First-principles data

Q: What does hybrid DFT (HSE06) give for Ge_{Si}-Ge_{Si} in quartz (silicon(IV) oxide) in P3221, No. 154 (charge -1, spin 1/2, about C1 symmetry, nucleus: O with 1 Si at 1.60 Å and 1 Ge at 1.75 Å, 3.31 Å from the atom with the most spin) (remark: this charge is never the stable one)?
A: The p-orbital spin population in the atom's PAW sphere is 0.007 electrons.